compound  symmetry  case  theory  remark  result
Pd$_{5}$InGe  P4/mmm, #123  -  r2SCAN  -  lattice constant a 4.022 Å; lattice parameter c 6.971 Å
HfPtPd2  P4/mmm  neutral Hf vacancy, 32-atom cell  r2SCAN  -  mean outward displacement of first-shell atoms from the defect site -0.007 Å; maximum host-atom displacement 0.024 Å
ZrCuAl  P-62m, #189  -  PET-OMat-S (machine-learned potential)  without LO-TO splitting  highest-frequency Γ mode without LO–TO splitting 313 cm^-1
Rb$_{2}$PdHg$_{2}$Cl$_{8}$  C2/m, #12  Se$_{\mathrm{Cl}}$ center (1-fold site), 1 in every 16 substituted  HSE06  -  calculated largest energy gap near the Fermi level 1.840 eV; calculated HOMO-LUMO gap 1.840 eV; net spin magnetic moment per cell 1 μ_B; highest spin magnetic moment among all atomic sites 0.401 μ_B
Ta$_{4}$Mo$_{3}$  R3m, #160  -  PBEsol  -  D(E) averaged from about 0.4 eV below to about 0.4 eV above E$_{F}$ 0.807 states/eV per atom
YPd$_{2}$Si$_{2}$  -  film, in (100) orientation,, ca. 8 Å thick  PBEsol  doubtful  D(E) averaged from about 0.2 eV below to about 0.2 eV above E$_{F}$ 0.583 states/eV per atom
MgBi4O8  P-1  neutral Bi vacancy (site 2 of 3), 26-atom cell  LDA  -  calculated HOMO-LUMO gap 0.000 eV
Bi$_{2}$O$_{2}$Se  I4/mmm, #139  Fe$_{\mathrm{Bi}}$ center, 1 in every 10 substituted  r²SCAN+rVV10  -  ΔE$_{sub}$ 0.8 eV
RuSn$_{2}$  I4/mcm, #140  Ca$_{\mathrm{Sn}}$ center, 1 in every 16 substituted  HSE06  -  D(E) averaged from about 0.4 eV below to about 0.4 eV above E$_{F}$ 0.464 states/eV per atom
In3GaAsSb3  R3m  (11-20) surface, 11.2 Å film  r2SCAN  -  electron affinity 4.1 eV
Al2MnWO8  Cmmm  -  r²SCAN+rVV10  -  electron band mass 0.63 mₑ
AuSnBi2  Pmmn  (100) surface, 3.9 Å film  r2SCAN  doubtful  D(E) averaged from about 0.2 eV below to about 0.2 eV above E$_{F}$ 0.474 states/eV per atom